Computed values

## MoRh3Zn2 in P4/mmm, (110) surface plane, t_film = 6.0 Å
optB88-vdW results
DOS near E_F (about ±0.2 eV): 0.896 states/eV per atom

## TlNbOF4 in C2
HSE06 results
calculated E_gap: 4.96 eV

## HfSe3TaTe in P3m1, neutral vacancy on the Se sublattice (site 3 of 3), 24 atoms/cell
rVV10 results
DOS near E_F (about ±0.4 eV): 0.435 states/eV per atom

## Pt2Si in I4/mmm
PBEsol results
elastic stiffness c33: 287.0 GPa
elastic stiffness c44: 68.40 GPa
ν (Hill average): 0.347
longitudinal acoustic velocity (polycrystalline average): 4.716 km/s
shear sound speed (polycrystalline): 2.285 km/s
θ_D^el: 308.1 K

## O3Sn2Zn in Pmmn, free-standing 2D crystal, 1-layer
HSE06+D3 results
CBM depth below vacuum: 2.26 eV

## CsI4In2Tl in P2/m, neutral vacancy on the Cs sublattice, relative to the pure elements, supercell of 32 atoms
r²SCAN results
energy of formation: 3.20 eV

## Be2SnSiP4 in I-4, (100) surface, 7.8 Å film
r²SCAN+rVV10 results
surface energy γ: 1.41 J m⁻²

## Ca3CoIn3Sn2 in P-62m, neutral In on the Ca site, relative to the pure elements, supercell of 27 atoms
r²SCAN results
energy of formation: 1.05 eV

## Al4As3P in P3m1
PET-OMat-S (machine-learned potential) results
average volume per atom: 22.8 Å3/atom

## LaSeSrTe in R3m
r²SCAN results
cell parameter a: 4.471 Å
c-axis lattice parameter: 22.46 Å

## AsScY in P4/nmm, (100) surface plane, t_film = 8.1 Å
r²SCAN results
DOS near E_F (about ±0.2 eV): 1.026 states/eV per atom

## Al3As4In3Sb2 in Cm, neutral interstitial Sb, 36 atoms/cell
r²SCAN results
maximum host-atom displacement: 1.588 Å

## Au3Ag9Sn4 in P3m1
r²SCAN+SOC results
DOS near E_F (about ±0.4 eV): 0.332 states/eV per atom

## B-O5V2, substitutional Cl on the O site (site 1 of 3), dopant: Cl, 5%
PBEsol results
total magnetic moment per cell: 0.972 Bohr magnetons
largest on-site spin moment: 0.313 Bohr magnetons

## Mo2Si6Ta in C2/m, (100) surface plane, t_film = 17.8 Å
r²SCAN+rVV10 results
work function Φ: 4.96 eV

## HfSe3Sn in P-1, substitutional Bi on the Hf site, 1/6 substitution
optB88-vdW results
remark: doubtful: it includes the strain energy of another functional's geometry
substitution energy: 2.74 eV

## HfP6Zr5 in C2/m, substitutional W on the Zr site (site 3 of 3), 1/15 substitution
HISS results
DOS near E_F (about ±0.4 eV): 0.392 states/eV per atom

## Na4CoO4 in P-1, Cl substituting for O (site 4 of 4), 1 in 16
HSE06 results
remark: not the ground state
calculated width of the largest electronic gap close to E_F: 2.933 eV
calculated energy separation between the highest filled and lowest empty states: 2.933 eV
total magnetic moment per cell: 19 Bohr magnetons
largest on-site spin moment: 3.188 Bohr magnetons

## Ir3Si in I4/mcm
BEEF-vdW results
DOS near E_F (about ±0.4 eV): 0.638 states/eV per atom

## Cd3S4Te2Zn3 in P3m1
r²SCAN results
cell parameter a: 4.159 Å
c-axis lattice parameter: 20.34 Å

## CdSe in Pmmn, (100) surface plane, t_film = 8.6 Å
HISS results
remark: doubtful: it includes the strain energy of another functional's geometry
surface energy γ: 0.31 J m⁻²

## Al5Rh4Ti in P4/mmm, (110) surface plane, t_film = 8.3 Å
r²SCAN results
average nearest-neighbor distance: 2.541 Å
film thickness t from the outermost nuclear positions: 6.449 Å
shortest interatomic distance d_min: 2.469 Å

## GaIn2N5Sc2 in Immm, (010) surface plane, t_film = 9.1 Å
LDA results
CBM depth below vacuum: 3.76 eV

## S4Se3Sn6Te in P1
PET-OMat-S (machine-learned potential) results
arithmetic mean of the Voigt and Reuss shear moduli: 7.26 GPa
aggregate Young's modulus Y (VRH): 19.57 GPa
highest Γ-point phonon frequency of the simulation cell: 226.1 cm-1
ΔE_mix vs. C2/m Sn3Te2S2 and C2/m Sn3Se2S2: 3.768 meV/atom
ν (Hill average): 0.348
longitudinal acoustic velocity (polycrystalline average): 2.502 km/s